| Compound | Symmetry | Case | Method | Remark | Result |
|---|---|---|---|---|---|
| PtSSe-on-ZrS₂ bilayer, with the PtSSe layer ordered Se-Pt-S upward, going from AbC AbC to AbC BcA stacking by sliding | - | atomic planes listed from the bottom, A/B/C for anions, layers strained to share one in-plane unit cell | DFT (LDA) | not checked against measurements; the LDA lacks long-range dispersion | layer–layer binding energy E_b in the AbC AbC stacking 14.77 meV/Å^2 |
| Si dangling-bond defect backed by Ge, O and Si, one each, near the interface of HfO₂/SiO₂ on Si₀.₇₅Ge₀.₂₅(001) strained to Si | - | 0.6 Å into the Si0.75Ge0.25 from interface 1, the upper (001) face of Si0.75Ge0.25 against SiO2, total charge 0, reaction: Si• + H2 → Si-H + H | DFT-r2SCAN | one path at one site in one model; the same calculation in HSE06 missed its lab check | reaction energy from isolated reactants to isolated products 1.13 eV |
| α-cristobalite SiO2(101) with 4.9 single silanols per nm² | - | band of the symmetric C-H stretch of CH3 bonded to C (mixed with the antisymmetric C-H stretch of CH3 bonded to N; one mode per cell) at the reacting site before the step O-Hf(NEtMe)(OH)2* + H2O → O-Hf(OH)3* + HNEtMe (earlier: Hf(NEtMe)4 binds at O-H and loses NEtMe as HNEtMe, then H2O replaces the grafted group's NEtMe with OH, releasing HNEtMe (twice)), 1.6 nm² cell | rev-vdW-DF2 | such values missed their lab check in r2SCAN+rVV10 | wave number (harmonic) 2941 cm⁻¹ |
| reaction 7/2 [Al(N(CH3)2)3]2(g) + ZrF4(g) → ZrAl3(s) + 4 AlF(g) + 21 CH3NCH2(g) + 21/2 H2(g) | - | - | rev-vdW-DF2 | this method missed its lab check, putting depositions too far uphill | reaction energy (electronic) 41.69 eV; reaction free energy at 200 °C with each gas at 1 bar 14.43 eV; reaction free energy at 300 °C with each gas at 1 bar 9.61 eV; reaction free energy at 400 °C with each gas at 1 bar 4.78 eV |
| amorphous In-Zn oxide (In:Zn = 2:1) | - | O atom (bonded to 3 In and 1 Zn; 2.80 Å from the defect) at interstitial H (charge +1; as a hydroxyl; nearest metals Zn at 2.4 Å, Zn at 2.5 Å, Zn at 2.5 Å, In at 2.8 Å and Zn at 2.9 Å) | LAK on r2SCAN geometries | such values missed their lab check; a learned potential made the glass; the sign means little, as η is near 1 | ¹⁷O quadrupolar coupling constant C_Q -2.78 MHz |
| β-phase Ga₂O₃ (010) facet with a hydroxyl layer of 5.8 terminally bound and 5.8 bridge-bonded OH per nm² | - | surface Ga atom (bonded to 5 O, and to O of the adsorbate; 1.8 Å below the adsorbate-free surface's top heavy atom) beside the adsorbed product of the step O-GaEt2* + H2O → O-GaEt(OH)* + C2H6 (earlier: GaEt3 binds at O-H and loses Et as C2H6), 0.73 nm⁻² coverage | PBEsol ΔSCF on r2SCAN+rVV10 geometries | its lab check passed, but had no case like this; the product may have lower forms | XPS chemical shift of Ga 2p3/2 from the substrate component -0.18 eV |
| Fe at the Σ19 (116)[11̄0] STGB in bcc Mo | - | 1 solute atom per 0.61 nm² | DFT-PBEsol | only its sign in r2SCAN was checked against measurements | Rice-Wang strengthening energy per solute atom (positive = strengthening, negative = embrittling), solute left at its as-cleaved site 0.59 eV |
| hexagonal lanthanum(III) oxide | P3̄m1 | Al_La defect | r2SCAN with HSE06 band edges | the carriers may be the host's own; a charge may not be stable; a further charge may be stable | most positive stable charge 2 e |
| tetragonal P4mm BaTiO₃(001) ferroelectric capacitor with Pt(001) electrodes under short-circuit boundary conditions | - | 17-cation-plane film, BaO-ended, fcc Pt epitaxially strained to the film, abrupt interfaces, one polar domain, outermost cation layer at the top interface 100 % La, negative bound charge at the top interface | PBEsol on r2SCAN+rVV10 geometries | not checked against measurements | top-interface CBO shift from the stoichiometric-interface value 0.39 eV |
| B1 magnesia | - | (Li_Mg–B_Mg) defect complex, Cs geometry, charge q = 0 | PBEsol at r2SCAN's lattice | - | mean separation of the defect's boron atom from 3 neighbouring oxygen atoms 1.412 Å; mean separation of the defect's lithium atom from 2 neighbouring oxygen atoms 1.992 Å |
| bare NiAl(110) | - | ordered monolayer of the carboxylic acid C13H26O2 (R-COOH → RCOO* + ½ H2, R = dodecyl), 3.46 molecules per nm², 2 per cell | rev-vdW-DF2 | this kind of calculation missed its lab check; such tilts were far too large | average angle between the molecular tails and the surface normal 52 deg |
| amorphous mixed oxide of indium, gallium and zinc in the atomic proportions 5:1:3 | - | O atom (bonded to 1 In, 1 Ga and 2 Zn; to 1 Ga and 2 Zn without the defect; 2.73 Å from the defect) at an O vacancy holding one H (charge +1; as H on metal; the missing O was bonded to 2 In and 2 Zn; nearest metals In at 1.9 Å, Zn at 2.0 Å, Zn at 2.4 Å, In at 2.6 Å and Ga at 3.5 Å) | HSE06 on r2SCAN geometries | such values missed their lab check; a learned potential made the glass | ¹⁷O quadrupolar coupling constant C_Q 2.56 MHz |
| extra Ir atom in organosilicate glass (SiCOH) with CH₂ as a quarter of its bridges | - | q = 0, mean over supercells | DD-PBE0 on r2SCAN geometries | not checked against measurements; the glass is a bond-switching model; a saddle is unconfirmed; a lower path may be missing | migration energy barrier to a distance of 10 Å, referenced to the lowest site 3.10 eV |
| unmodified rhodium (111) | - | ordered monolayer of the thiol C11H24S (R-SH → RS* + ½ H2, R = undecyl), packing density 4.02 molecules/nm², 1 per supercell | r2SCAN+rVV10 on rev-vdW-DF2 geometries | not checked against measurements | grafting energy per molecule from the vapour onto the ungrafted surface (favourable when negative) -3.09 eV; WF of the uncoated surface 5.24 eV |
| bilayer of GaSe-type Ga2SSe (S-Ga-Ga-Se from the bottom) on ZrS2 sliding from AbC AbbA to AbC BccB stacking | - | atomic planes listed from the bottom, A/B/C for anions, layers strained to share one in-plane unit cell | DFT (LDA) | not checked against measurements | peak interlayer shear stress (out of AbC AbbA stacking) 535 MPa |
| monoclinic zirconium oxide | - | (Cl_O–Ca_Zr) defect complex, charge 0, spin 1/2, on the O site with 3 Zr at a mean 2.09 Å, about C1 symmetry, nucleus: Zr with 6 O at 2.06 to 2.19 Å and 1 Cl at 2.48 Å, 4.42 Å from the atom with the most spin | r2SCAN on HSE06 geometries | this charge is never the stable one; the isotropic part is numerically unsure by about 3 MHz; the isotropic part lacks core polarization; in a test radical the isotropic part was over 25% off the all-electron value | isotropic component of the ⁹¹Zr hyperfine tensor -1.58 MHz |